According to DD-PBE0 on HSE06 geometries, a gallium–nitrogen defect pair (Ga<sub>Al</sub>–N<sub>O</sub>) in theta-Al<sub>2</sub>O<sub>3</sub> (charge 0, spin 1/2, on the Al site with 4 O at a mean 1.77 Å and the O site with 3 Al at a mean 1.79 Å, about C1 symmetry, nucleus: O with 3 Al at 1.76 to 1.89 Å, 2.6 Å from the atom with the most spin) has a Fermi contact hyperfine coupling a<sub>iso</sub> of ¹⁷O of -23.1 MHz, an anisotropic ¹⁷O hyperfine coupling constant b (A∥ = a + 2b) of -9.04 MHz, a ¹⁷O quadrupolar coupling constant C<sub>Q</sub> of 3.20 MHz and a Voronoi spin population of the atom of 0.051 electrons.
According to DD-PBE0 on HSE06 geometries, a silicon–oxygen defect pair (Si<sub>La</sub>–O<sub>i</sub>) in A-La<sub>2</sub>O<sub>3</sub> (charge 0, spin 1/2, about C1 symmetry, nucleus: O with 1 Si at 1.65 Å and 3 La at 2.59 to 3.15 Å, part of the defect, 2.2 Å from the atom with the most spin) (remark: this charge is never the stable one) has a Fermi contact hyperfine coupling a<sub>iso</sub> of ¹⁷O of -67.3 MHz, an anisotropic ¹⁷O hyperfine coupling constant b (A∥ = a + 2b) of -66.7 MHz, a ¹⁷O quadrupolar coupling constant C<sub>Q</sub> of -5.82 MHz and a Voronoi spin population of the atom of 0.405 electrons.